When a Ti dopant on a Si site complexed with a S dopant on a C site in 4H-SiC (space group P6<sub>3</sub>mc) (ground-state structure at each charge state q) is calculated with HSE (remark: not checked against measurements), the P<sub>min</sub> (q = 0), lowest principal value of the elastic dipole tensor P<sub>ij</sub> (P > 0 for expansion) is 14.5 eV, the second-largest principal component of the elastic dipole tensor for charge state 0 (positive if the defect expands the lattice) is 26.3 eV and the largest principal value of the elastic dipole tensor in charge state 0 (positive for lattice expansion) is 26.3 eV.
When a H interstitial defect complexed with an Y dopant on a Hf site in HfO<sub>2</sub> (space group Pca2<sub>1</sub>) (ground-state structure at each charge state q) is calculated with HSE (remark: the supercell may bias an open shell's anisotropy; not checked against measurements), the lowest principal value of the elastic dipole tensor for q = +1, E<sub>F</sub> = E<sub>VBM</sub> (positive = expansive) is 8.5 eV, the intermediate principal double-force moment of the defect (elastic dipole, positive = expansive), charge +1, Fermi level at the top of the valence band is 13.9 eV and the highest elastic dipole principal value for the defect with charge +1, Fermi level at the top of the valence band (expansion positive) is 14.7 eV.
We ran DD-r²SCAN on Au on Si's site next to S on Si's site in diamond cubic Si (space group Fd-3m) (in its lowest form at each charge) and found that its P<sub>min</sub> (q = 0), lowest principal value of the elastic dipole tensor P<sub>ij</sub> (P > 0 for expansion) is -4.0 eV, its second-largest principal component of the elastic dipole tensor for charge state 0 (positive if the defect expands the lattice) is 4.2 eV and its largest principal value of the elastic dipole tensor in charge state 0 (positive for lattice expansion) is 4.8 eV.
We ran HSEsol on Al on Ga's site next to Mg on Ga's site in β-Ga2O3 (space group C2/m) (in its lowest form at each charge) (remark: the supercell may bias an open shell's anisotropy; not checked against measurements) and found that its P<sub>min</sub> (q = 0), lowest principal value of the elastic dipole tensor P<sub>ij</sub> (P > 0 for expansion) is -0.6 eV, its second-largest principal component of the elastic dipole tensor for charge state 0 (positive if the defect expands the lattice) is 1.0 eV and its largest principal value of the elastic dipole tensor in charge state 0 (positive for lattice expansion) is 1.6 eV.
When a Zr dopant on a Si site complexed with a N dopant on an O site in quartz (SiO<sub>2</sub>) (space group P3<sub>2</sub>21) (ground-state structure at each charge state q) is calculated with r²SCAN (remark: the supercell may bias an open shell's anisotropy; depends on the cell's size; not checked against measurements), the lowest principal value of the elastic dipole tensor for q = +2, E<sub>F</sub> = E<sub>VBM</sub> (positive = expansive) is -18.0 eV, the intermediate principal double-force moment of the defect (elastic dipole, positive = expansive), charge +2, Fermi level at the top of the valence band is 4.4 eV and the highest elastic dipole principal value for the defect with charge +2, Fermi level at the top of the valence band (expansion positive) is 16.1 eV.